Relaxed structures from a DFT study of these cases:
- solid Os(C17H29)(CO)2H (C17H29 has SMILES CC(C)c1c[c-](C(C)C)c(C(C)C)c1C(C)C); molecular crystal, hypothetical packing copied from the Ru analogue, an ordered model of a disordered crystal
- gaseous Os(C17H29)(CO)2H (C17H29 has SMILES CC(C)c1c[c-](C(C)C)c(C(C)C)c1C(C)C); hypothetical packing copied from the Ru analogue, an ordered model of a disordered crystal

They can include metastable forms, forms that only their symmetry keeps from distorting, and reference structures, such as a clean host or a free molecule. Many lattices were held, and may come from another functional.

The crystal (Os(C17H29)(CO)2H), relaxed in rev-vdW-DF2 with the lattice free:
{"group": "C2/c", "cell": {"a": 20.266, "b": 15.879, "c": 14.082, "beta": 125.25}, "sites": [["C", "8f", 0.0486, 0.1239, 0.667], ["C", "8f", 0.0504, 0.4774, 0.1514], ["C", "8f", 0.0517, 0.3205, 0.1744], ["C", "8f", 0.0814, 0.3937, 0.1365], ["C", "8f", 0.0998, 0.2666, 0.6541], ["C", "8f", 0.1154, 0.0273, 0.4401], ["C", "8f", 0.1225, 0.1813, 0.7178], ["C", "8f", 0.1259, 0.1123, 0.4988], ["C", "8f", 0.1407, 0.1825, 0.4377], ["C", "8f", 0.1441, 0.0563, 0.2054], ["C", "8f", 0.1482, 0.3767, 0.9501], ["C", "8f", 0.1518, 0.2364, 0.0401], ["C", "8f", 0.1726, 0.3899, 0.2059], ["C", "8f", 0.1935, 0.1432, 0.7243], ["C", "8f", 0.1938, 0.1127, 0.627], ["C", "8f", 0.1968, 0.3193, 0.057], ["C", "8f", 0.2031, 0.4431, 0.6014], ["C", "8f", 0.2239, 0.3581, 0.1725], ["C", "8f", 0.2242, 0.407, 0.328], ["H", "8f", 0.0003, 0.1578, 0.6647], ["H", "8f", 0.0147, 0.3202, 0.3774], ["H", "8f", 0.016, 0.4755, 0.3982], ["H", "8f", 0.0238, 0.1036, 0.5775], ["H", "8f", 0.0538, 0.2985, 0.6599], ["H", "8f", 0.0559, 0.3859, 0.0436], ["H", "8f", 0.0638, 0.0674, 0.7208], ["H", "8f", 0.0657, 0.0315, 0.3471], ["H", "8f", 0.0682, 0.4689, 0.6213], ["H", "8f", 0.0689, 0.1266, 0.4884], ["H", "8f", 0.0723, 0.2588, 0.1651], ["H", "8f", 0.0744, 0.2583, 0.5614], ["H", "8f", 0.0746, 0.4884, 0.2434], ["H", "8f", 0.0748, 0.3282, 0.2665], ["H", "8f", 0.0893, 0.1863, 0.3456], ["H", "8f", 0.0923, 0.4001, 0.9366], ["H", "8f", 0.0927, 0.248, 0.0245], ["H", "8f", 0.1015, 0.0232, 0.9796], ["H", "8f", 0.1311, 0.3416, 0.8713], ["H", "8f", 0.1408, 0.2015, 0.9645], ["H", "8f", 0.1435, 0.1946, 0.8081], ["H", "8f", 0.1488, 0.2443, 0.4784], ["H", "8f", 0.1525, 0.3087, 0.6923], ["H", "8f", 0.1706, 0.0092, 0.4468], ["H", "8f", 0.1845, 0.4313, 0.958], ["H", "8f", 0.187, 0.1951, 0.1166], ["H", "8f", 0.1955, 0.1692, 0.441], ["H", "8f", 0.2038, 0.4305, 0.3796], ["H", "8f", 0.2382, 0.4314, 0.796], ["H", "8f", 0.2478, 0.1975, 0.9363], ["O", "8f", 0.0839, 0.0941, 0.1675], ["O", "8f", 0.1643, 0.4053, 0.5134], ["Os", "8f", 0.2387, 0.0053, 0.7608]]}

A free molecule (19 C, 30 H, 2 O and 1 Os atoms), relaxed in rev-vdW-DF2:
52
pbc="F F F"
H 1.258 -3.222 1.83
H 2.698 -2.699 0.93
H 2.021 -4.317 0.641
H 0.933 -2.463 -2.446
H 1.732 -3.941 -1.846
H 2.516 -2.355 -1.643
H 2.083 2.554 2.108
H 3.138 3.5 1.017
H 3.332 1.737 1.143
H 1.617 2.323 -2.215
H 3.096 1.701 -1.447
H 2.789 3.455 -1.489
H -1.372 -2.702 -2.067
H -1.672 -1.068 -2.707
H -3.039 -2.149 -2.333
H -2.802 -1.898 1.409
H -1.891 -3.163 0.56
H -3.548 -2.778 0.05
H -2.178 2.465 1.619
H -2.63 3.642 0.36
H -0.938 3.499 0.881
H -2.285 3.123 -2.079
H -1.27 1.742 -2.571
H -0.533 3.16 -1.785
H -0.067 -3.301 -0.271
H 0.862 3.199 0.042
H -2.875 -0.486 -0.567
H -2.616 1.321 -0.48
H 2.538 -0.374 0.225
H 1.419 -0.337 2.776
O -1.179 -2.212 3.683
O -0.563 2.096 3.89
C -0.705 -1.387 2.998
C -0.329 1.24 3.125
C 1.758 -3.269 0.852
C 1.546 -2.877 -1.632
C 2.591 2.552 1.133
C 2.311 2.471 -1.374
C -2.039 -1.83 -2.001
C -2.608 -2.341 0.422
C -1.855 2.926 0.676
C -1.419 2.507 -1.792
C 0.863 -2.712 -0.26
C 1.59 2.374 -0.015
C -2.108 -1.278 -0.564
C -1.658 1.863 -0.413
C 1.469 -0.215 0.095
C 0.501 -1.256 -0.061
C 0.833 1.066 0.051
C -0.797 -0.609 -0.202
C -0.592 0.824 -0.133
Os 0.075 -0.101 1.879

A free molecule (19 C, 30 H, 2 O and 1 Os atoms), relaxed in rev-vdW-DF2:
52
pbc="F F F"
H 2.674 -2.956 -0.573
H 3.261 -1.822 -1.82
H 2.748 -3.454 -2.287
H -0.129 -1.323 -3.474
H 1.166 -2.43 -3.993
H 1.563 -0.769 -3.48
H 2.301 1.483 2.78
H 3.019 2.997 2.16
H 3.395 1.445 1.378
H 0.949 3.246 -0.962
H 2.616 2.635 -0.835
H 2.134 4.091 0.071
H -3.2 -1.241 0.802
H -2.239 -2.732 0.735
H -3.647 -2.523 -0.344
H -3.457 -1.107 -2.445
H -2.032 -0.066 -2.696
H -3.194 0.305 -1.402
H -1.78 0.694 2.953
H -2.677 2.195 2.612
H -0.902 2.208 2.67
H -1.147 3.331 0.252
H -2.904 3.07 0.254
H -1.903 2.391 -1.056
H 0.416 -2.978 -1.665
H 0.618 2.756 1.498
H -1.515 -2.262 -1.554
H -2.652 0.688 0.658
H 2.655 -0.016 -0.473
H 0.809 -2.775 1.188
O -1.344 -1.925 3.607
O 2.974 -1.336 3.31
C -0.581 -1.64 2.764
C 2.05 -1.28 2.592
C 2.527 -2.616 -1.609
C 0.908 -1.633 -3.279
C 2.595 2.023 1.869
C 1.793 3.101 -0.27
C -2.793 -2.006 0.124
C -2.685 -0.514 -1.931
C -1.774 1.616 2.358
C -1.936 2.599 0.025
C 1.095 -2.124 -1.832
C 1.398 2.223 0.934
C -1.887 -1.408 -0.961
C -1.765 1.31 0.854
C 1.577 -0.042 -0.333
C 0.696 -1.02 -0.882
C 0.813 0.928 0.418
C -0.649 -0.693 -0.454
C -0.568 0.525 0.352
Os 0.608 -1.166 1.396
